Formula; Symmetry; Case; Method; Remark; Result; observed
Mg3PAs; Pmm2; +1.5% biaxial strain in the (010) plane; GGA-PBEsol; doubtful; mean electronic relative permittivity 8.101; -
ordered Al0.25Ga0.75P; P-43m; +2.4% biaxial strain in the (001) plane; GGA-PBEsol; doubtful; "mean electronic relative permittivity 10.25; long-wavelength refractive index (mean over directions) 3.201"; -
orthorhombic perovskite KNbO3; -; -; GGA-PBE; -; mean electronic relative permittivity 5.493; electronic permittivity 4.5 (single crystal, at 1060 nm, square of refractive index at 1.06 um)
zinc-blende ZnTe; -; +2% biaxial strain in the (111) plane, other dimensions held; GGA-PBE; doubtful; mean electronic relative permittivity 9.435; unstrained ZnTe (zincblende, F-43m): electronic permittivity 7.3
SnSSe; Cc; -; PBE+D3(BJ); doubtful; "mean electronic relative permittivity 7.528; long-wavelength refractive index (mean over directions) 2.744"; -
NaBr; F-43m; -; GGA-PBE; -; "mean electronic relative permittivity 2.298; long-wavelength refractive index (mean over directions) 1.516; birefringence (extraordinary less ordinary index) 0.000"; "NaBr (NaCl type, Fm-3m): refractive index 1.641 (at 589 nm, 291 K); NaBr (rocksalt, Fm-3m): electronic permittivity 2.6 (long-wavelength electronic)"
layered LiCoO2; R-3m; -; PBEsol+U; -; "mean electronic relative permittivity 5.935; long-wavelength refractive index (mean over directions) 2.436"; -
InSc2BN4; Cm; +0.75% biaxial strain in the (010) plane; GGA-PBEsol; doubtful; "mean electronic relative permittivity 8.272; long-wavelength refractive index (mean over directions) 2.876"; -
cubic SrTiO3; Pm-3m; -; GGA-PBE; -; mean electronic relative permittivity 6.216; electronic permittivity 5.2 (perovskite)
ZnO; P63mc; -; GGA-PBEsol; doubtful; "mean electronic relative permittivity 5.973; long-wavelength refractive index (mean over directions) 2.444"; "ZnO (2H, P63mc): electronic permittivity 3.72; ZnO (hexagonal, P63mc): refractive index 2.02 (anisotropic)"
zinc-blende GaP; F-43m; +2.4% biaxial strain in the (001) plane; GGA-PBE; doubtful; "mean electronic relative permittivity 11.02; long-wavelength refractive index (mean over directions) 3.320"; "unstrained GaP (F-43m): refractive index 3.31 (visible); unstrained GaP (cubic, F-43m): electronic permittivity 9.1"
LaSc2S4I; P4/mmm; -1% uniaxial strain along [100]; GGA-PBEsol; doubtful; "mean electronic relative permittivity 6.349; long-wavelength refractive index (mean over directions) 2.520"; -
H4NF; P63mc; +0.5% biaxial strain in the (0001) plane; GGA-PBEsol; -; "mean electronic relative permittivity 1.829; long-wavelength refractive index (mean over directions) 1.352; birefringence (extraordinary less ordinary index) 0.001"; unstrained H4NF (solid, P63mc): refractive index 1.315 (at 589 nm)
ScGaN2; R-3m; -; GGA-PBE; -; mean electronic relative permittivity 8.895; -
ordered Sc0.5In0.5N; R-3m; -; AM05; -; mean electronic relative permittivity 9.316; -
ThPtSn; F-43m; -; AM05; doubtful; "mean electronic relative permittivity 25.14; long-wavelength refractive index (mean over directions) 5.013"; -